KPt3In5Ga [P-3m1] | r²SCAN+rVV10 | cell volume per atom 25.0 Å^3/atom